Computed values

With r2SCAN meta-GGA, we obtain for orthorhombic HfVMo2N2 [Amm2, orthorhombic] (at the lattice parameters of TiVMo2N2) a mean distance to the nearest neighbour of 1.955 Å and a mean distance from the Hf site to its 3 nearest neighbours of 2.131 Å. Calculations on CaFeIrGe2 [I-4m2] (+1.5% biaxial strain in the (100) plane, other dimensions held) with r2SCAN meta-GGA yield a mean distance to the nearest neighbour of 2.609 Å, a shortest distance from Fe to its first shell of neighbours of 2.467 Å and a longest distance from Fe to its first shell of neighbours of 2.481 Å. Calculations on triclinic Zn3SnHg2S6 [P1, triclinic] (-3.6% axial strain along [100] at fixed cross-section) with HSE06 hybrid DFT yield a mean distance to the nearest neighbour of 2.384 Å, a shortest distance from Sn to its first shell of neighbours of 2.702 Å and a longest distance from Sn to its first shell of neighbours of 2.861 Å. Calculations on La2CuO4 [Cmce] (+2.25% shear strain between [001] and [100]) with r2SCAN meta-GGA yield a mean distance to the nearest neighbour of 2.146 Å, a shortest distance from Cu to its first shell of neighbours of 1.891 Å and a longest distance from Cu to its first shell of neighbours of 1.931 Å. Calculations on L21 Ni2CuSn (shear strain of +3% between the [110] and [001] directions) with r2SCAN meta-GGA yield a mean distance to the nearest neighbour of 2.520 Å, a shortest distance from Ni to its first shell of neighbours of 2.514 Å and a longest distance from Ni to its first shell of neighbours of 2.612 Å. Calculations on trigonal Hf2VS5Te [P3m1, trigonal] (at the lattice parameters of Hf2TaS5Te) with r²SCAN+rVV10 yield a mean distance to the nearest neighbour of 2.530 Å and a mean distance from the V site to its 6 nearest neighbours of 2.443 Å. With DFT (PBEsol), we obtain for tetragonal SmZn2Ge2 [I4/mmm, tetragonal] (at the lattice parameters of SmAg2Ge2) a mean distance to the nearest neighbour of 2.703 Å and a mean distance from the Zn site to its 4 nearest neighbours of 2.577 Å. With r2SCAN meta-GGA, we obtain for monoclinic Rh3ReAs4 [Pm, monoclinic] (biaxially strained by +2% in the (001) plane, cell otherwise fixed) a mean distance to the nearest neighbour of 2.463 Å, a shortest distance from Rh to its first shell of neighbours of 2.462 Å and a longest distance from Rh to its first shell of neighbours of 3.104 Å. Calculations on Mn2FePd9 [P-3m1] (on the lattice of Mn2FeNi9) with r2SCAN meta-GGA yield a mean distance to the nearest neighbour of 2.495 Å and a mean distance from the Pd site to its 12 nearest neighbours of 2.501 Å. With DFT (PBEsol), we obtain for cubic Cr4InTe8 [F-43m, cubic] (spin arrangement: tetrahedral) a mean distance to the nearest neighbour of 2.695 Å. With r²SCAN+rVV10, we obtain for trigonal GeW4Se10 [P-3m1, trigonal] (at the lattice parameters of HfW4Se10) a mean distance to the nearest neighbour of 2.549 Å and a mean distance from the Ge site to its 6 nearest neighbours of 2.505 Å. Calculations on Ti5NbIr6 [Immm] (on the lattice of Ti5NbCo6) with r2SCAN meta-GGA yield a mean distance to the nearest neighbour of 2.493 Å and a mean distance from the Ir site to its 13 nearest neighbours of 2.683 Å. Calculations on Rh3IrAl4 [P4/mmm] (+2% biaxial strain in the (110) plane, other dimensions held) with r2SCAN meta-GGA yield a mean distance to the nearest neighbour of 2.596 Å, a shortest distance from Al to its first shell of neighbours of 2.593 Å and a longest distance from Al to its first shell of neighbours of 2.644 Å. Calculations on rhombohedral Li3CrO3H3 [R3, rhombohedral] (at the lattice parameters of Li3MoO3H3) with DFT (PBEsol) yield a mean distance to the nearest neighbour of 1.775 Å and a mean distance from the Cr site to its 6 nearest neighbours of 1.686 Å. With HSE06 hybrid DFT, we obtain for tetragonal CuCd2GaS4 [I-42m, tetragonal] (-1.5% axial strain along [001] at fixed cross-section) a mean distance to the nearest neighbour of 2.357 Å, a shortest distance from S to its first shell of neighbours of 2.291 Å and a longest distance from S to its first shell of neighbours of 2.520 Å. With r2SCAN meta-GGA, we obtain for tetragonal Sc2In3Al2N7 [I4mm, tetragonal] (at the lattice parameters of Sc2In3Ga2N7) a mean distance to the nearest neighbour of 2.160 Å and a mean distance from the Al site to its 6 nearest neighbours of 2.220 Å. With r²SCAN+D3(BJ), we obtain for trigonal Ti4ZrS10 [P-3m1, trigonal] (at the lattice parameters of Ti4ZrSe10) a mean distance to the nearest neighbour of 2.484 Å and a mean distance from the S site to its 3 nearest neighbours of 2.484 Å. With r²SCAN+rVV10, we obtain for rhombohedral Sn2HfGeO6 [R3, rhombohedral] (at the lattice parameters of Sn2HfSiO6) a mean distance to the nearest neighbour of 1.957 Å and a mean distance from the Ge site to its 6 nearest neighbours of 1.896 Å. With HSE06 hybrid DFT, we obtain for orthorhombic BaPtO3 [Cmcm, orthorhombic] (at the lattice parameters of SrPtO3) a mean distance to the nearest neighbour of 2.111 Å and a mean distance from the Ba site to its 8 nearest neighbours of 2.592 Å. Calculations on cubic Mg2FeH6 [Fm-3m, cubic] (shear strain of +4.5% between the [110] and [001] directions) with r2SCAN meta-GGA yield a mean distance to the nearest neighbour of 1.692 Å, a shortest distance from Mg to its first shell of neighbours of 2.202 Å and a longest distance from Mg to its first shell of neighbours of 2.290 Å. Calculations on tetragonal LiAlTe2 [I-42d, tetragonal] (at the lattice parameters of LiGaTe2) with DFT (PBEsol) yield a mean distance to the nearest neighbour of 2.649 Å and a mean distance from the Al site to its 4 nearest neighbours of 2.622 Å. Calculations on monoclinic GaNF [C2/m, monoclinic] with rVV10 (remark: doubtful) yield a mean distance to the nearest neighbour of 1.784 Å, a lattice constant b of 4.973 Å, a lattice constant c of 9.058 Å and a β of the conventional cell of 104.1 °. Calculations on monoclinic Cd2TaN3 [C2/m, monoclinic] (+2.4% axial strain along [100] at fixed cross-section) with HSE06 hybrid DFT yield a mean distance to the nearest neighbour of 2.180 Å, a shortest distance from N to its first shell of neighbours of 2.073 Å and a longest distance from N to its first shell of neighbours of 2.496 Å. With r2SCAN meta-GGA, we obtain for tetragonal CaTiO3 [I4/m, tetragonal] (at the lattice parameters of PbTiO3) a mean distance to the nearest neighbour of 1.920 Å and a mean distance from the Ca site to its 5 nearest neighbours of 2.357 Å. Calculations on CaIrO3-type MgSiO3 (biaxially strained by -3% in the (001) plane, cell otherwise fixed) with HSE06 hybrid DFT yield a mean distance to the nearest neighbour of 1.812 Å, a shortest distance from Si to its first shell of neighbours of 1.763 Å and a longest distance from Si to its first shell of neighbours of 1.781 Å. Calculations on monoclinic C4H10 [P21/c, monoclinic] (biaxially strained by -3.6% in the (001) plane, cell otherwise fixed) with HSE06+D3 yield a mean distance to the nearest neighbour of 1.092 Å, a shortest distance from C to its first shell of neighbours of 1.090 Å and a longest distance from C to its first shell of neighbours of 1.096 Å. Calculations on Nb2PtLi3 [Pmm2] (on the lattice of Nb2PtPd3) with r2SCAN meta-GGA yield a mean distance to the nearest neighbour of 2.641 Å and a mean distance from the Li site to its 12 nearest neighbours of 2.817 Å. Calculations on orthorhombic CaFeSi2 [Cmcm, orthorhombic] (at the lattice parameters of CaFeGe2) with r2SCAN meta-GGA yield a mean distance to the nearest neighbour of 2.594 Å and a mean distance from the Si site to its first shell of neighbours of 2.448 Å. Calculations on triclinic NaSbV4O12 [P-1, triclinic] (biaxially strained by +3% in the (001) plane, cell otherwise fixed) with DFT (PBEsol) yield a mean distance to the nearest neighbour of 1.778 Å, a shortest distance from Sb to its first shell of neighbours of 2.203 Å and a longest distance from Sb to its first shell of neighbours of 2.324 Å. With r2SCAN meta-GGA, we obtain for orthorhombic Ba4Ga3Pb [Pmm2, orthorhombic] (at the lattice parameters of Ba4Ga3Ge) a mean distance to the nearest neighbour of 3.085 Å and a mean distance from the Pb site to its 2 nearest neighbours of 2.814 Å. With DFT (PBEsol), we obtain for Hf3B2N [P-3m1] (on the lattice of Hf3C2N) a mean distance to the nearest neighbour of 2.269 Å and a mean distance from the B site to its 6 nearest neighbours of 2.308 Å. With r2SCAN meta-GGA, we obtain for monoclinic RbKMoCl4Br2 [C2, monoclinic] (+2.4% axial strain along [001] at fixed cross-section) a mean distance to the nearest neighbour of 2.676 Å, a shortest distance from Rb to its first shell of neighbours of 3.527 Å and a longest distance from Rb to its first shell of neighbours of 3.754 Å.